Computed values

When a single Cr adatom at an A step (with a square microfacet) of Pd(111) is calculated with transition-state theory on r2SCAN+rVV10 with PBEsol's prefactor (remark: this method missed its lab check on barriers; the slab's magnetism may be an artefact), the rate per path of descending the step by a hop (25 °C) is 560 s⁻¹, the rate per path of descending the step by a hop (100 °C) is 49000 s⁻¹, the rate per path of descending the step by a hop (250 °C) is 7.8e+06 s⁻¹ and the rate per path of descending the step by a hop (400 °C) is 1.3e+08 s⁻¹.

When platinum cobalt oxide (PtCoO2) (R-3m) (delafossite structure, in shear on (0001) along [01-10], other stresses relaxed) is calculated with r2SCAN meta-GGA, the volume change (at 1.4% shear strain) is 0.0 %, the volume change (at 3.5% shear strain) is 0.0 %, the volume change (at 7% shear strain) is -0.1 %, the volume change (at 10.5% shear strain) is -0.3 %, the volume change (at 14% shear strain) is -0.5 % and the volume change (at 17.5% shear strain) is -0.8 %.

We ran r2SCAN meta-GGA on an In atom (bonded to 6 O; 3.47 Å from the defect) at an O vacancy holding one H (charge -1; as H on metal; the missing O was bonded to 2 In and 1 Ga; nearest metals Ga at 1.9 Å, In at 2.3 Å, In at 2.5 Å, In at 3.6 Å and Ga at 3.7 Å) in amorphous In-Ga-O with In:Ga = 1:1 (remark: not checked against measurements; a learned potential made the glass; it may ionize in a larger cell; metals trap two of the electrons, and in HSE06 such forms are almost never as stable as charge +1; without the cell's charged background, about 0.2 eV higher per unit of positive charge; with the core hole its sign may differ) and found that its initial-state In 1s binding-energy shift (relative to its element's mean in the defect-free film) is 0.30 eV and its initial-state In 1s binding-energy shift (relative to the same atom without the defect) is 0.08 eV.

When the aqueous conversion of [In(C10H13N2O8)(H2O)] (capped trigonal prismatic, singlet, ligand bound by 2 amine N and 4 carboxyl O, protonated at carboxyl O) to [In(C10H13N2O8)(H2O)2] (capped octahedral, singlet, ligand bound by 2 amine N and 3 carboxyl O, protonated at carboxyl O) (balanced by liquid water; ligand, in any protonation state: ethylenediaminetetraacetate) is calculated with PBE0-D3(BJ)/SMD//B3LYP-D4 with no outer waters (remark: not checked against measurements), the standard Gibbs energy change at 25 °C is 21.0 kJ/mol.

When a Zn atom (bonded to 5 O; 3.96 Å from the defect) at an O vacancy with one H 2.3 Å away (charge -1; as H on metal; the missing O was bonded to 1 In and 3 Zn; the metals nearest to the vacant site are In at 1.5 Å, Zn at 1.7 Å, Zn at 1.9 Å, Zn at 2.4 Å and Zn at 3.4 Å) in amorphous In-Zn-O with In:Zn = 1:1 is calculated with LAK on r2SCAN geometries (remark: such values missed their lab check; a learned potential made the glass; it may ionize in a larger cell; metals trap two of the electrons, and in HSE06 such forms are almost never as stable as charge +1; the sign means little, as η is near 1), the quadrupole coupling C_Q of ⁶⁷Zn is -20.3 MHz.

When the gas-phase dissociative ionization e⁻ + GaCp3 → GaCp2 + Cp⁺ + 2 e⁻ is calculated with ωB97M-V//ωB97X-D3(BJ) (remark: not checked against measurements), the thermochemical threshold energy at 0 K is 10.84 eV.

We ran rev-vdW-DF2 on the band of the antisymmetric Ga-N stretch of N bonded to three Ga and Hf (mixed with the skeletal bend at Ga bonded to four N; the 3rd highest in wavenumber of 3 such; 3 modes per cell) at the reacting site after the step Hf(NMe2)4 → Hf(NMe2)3* + NMe2* on bare (10-10) surface of GaN (A_cell = 1.0 nm²) (remark: not checked against measurements; the product may have lower forms) and found that its infrared intensity (per cell, field normal to the surface) is 3.9 km/mol.

When Sn on the In site in indium(III) arsenide (InAs) (net charge +1 e) is calculated with PBEsol (partly with r2SCAN force constants) + T-matrix (remark: not checked against measurements; the defect's scattering is probably a little low; a charged defect's resonance can depend on the cell's size; the host's gap nearly or wholly closes in this functional), the lowest resonant phonon-scattering frequency (sharp or broad, from the scattering phase shifts) is 2.2 THz.

When La on Hf's site next to Si on Hf's site in monoclinic HfO2 (P21/c) (charge 0, spin 1/2, about C1 symmetry, nucleus: Si with 5 O at 1.67 to 1.84 Å, part of the defect, 2.99 Å from the atom with the most spin) is calculated with HSE06 hybrid DFT (remark: a lower, rearranged state exists; the isotropic part lacks core polarization), the isotropic ²⁹Si hyperfine coupling a is 16.5 MHz and the axial ²⁹Si hyperfine coupling b (A∥ = a + 2b) is -0.39 MHz.

When the reaction N-SiHCl2* + NH2 → N-SiCl2(NH2)* + H (ligand's substitution by a radical; following N-H* + SiHCl3 → N-SiHCl2* + HCl; the grafted Si is bonded to one NH of the surface) on β-Si3N4(0001) bearing 6.0 NH2 groups and 6.0 NH groups per nm² (lateral cell area of 1.50 nm²) is calculated with r2SCAN+rVV10, the zero-point correction to the reaction energy (from the separated reactants to the separated products) is -0.02 eV.

When layered hexagonal (held flat) AlN with Mg on 25% of the cation sites and Hf on 25% of the cation sites, with the dopants filling adjacent basal planes in turn (fully relaxed Al24Mg12Hf12N48 supercell) is calculated with r2SCAN+rVV10, the mean Bader charge of Mg is 1.71 e, the mean Bader charge of Hf is 2.34 e, the mean Bader charge of Al is 2.50 e and the mean Bader charge of N is -2.26 e.

We ran rev-vdW-DF2 on Mo(acac)3 adsorbed on Al-precovered Mo(110) (14.3 Al/nm²) (1.75 nm² cell, acac: acetylacetonate) (remark: this method missed its lab check on clean surfaces; it binds differently on the clean surface) and found that its change in adsorption energy from the clean surface (positive if weaker) is 6.15 eV.

When Zn-doped AlAs (F-43m, 6.8×10²⁰ cm⁻³, 3.12% of Al sites substituted) (neutral dopants in a periodic supercell, undoped r2SCAN lattice parameters, without SOC) is calculated with HSE06 on r2SCAN geometries (remark: not checked against measurements), the dopant scattering potential for holes (rms matrix element times cell volume, between states 0.55 Å⁻¹ apart and 0.17 eV from the band edge) is 65 eV Å³.

When interstitial H next to interstitial H in ZrSiO4 (I41/amd) (charge -1, spin 1/2, about C1 symmetry, nucleus: O with 1 Si at 1.61 Å and 2 Zr at 2.22 to 2.23 Å, 2.23 Å from the atom with the most spin) is calculated with PBEsol on HSE06 geometries (remark: this charge is never the stable one; the sign means little, as η is near 1), the quadrupole coupling eQVzz/h of ¹⁷O is -2.43 MHz.

We ran r2SCAN meta-GGA on an Zn atom dissolved interstitially in amorphous Mo2C (largest interstitial voids as initial sites, relaxed, arithmetic mean over sites) (remark: a learned potential made the glass) and found that its Bader charge of Zn (at the easiest hop's saddle) is -0.02 e, its Bader volume of Zn (at the easiest hop's saddle) is 12.3 Å³, its magnetic moment of Zn (at the easiest hop's saddle) is 0 μB and its distance from Zn to its nearest atom (at the easiest hop's saddle) is 2.13 Å.

When Se on the O site in corundum (aluminum oxide) (charge-neutral) is calculated with r2SCAN + T-matrix (remark: not checked against measurements), the lowest resonant phonon-scattering frequency (sharp or broad, from the scattering phase shifts) is 4.1 THz.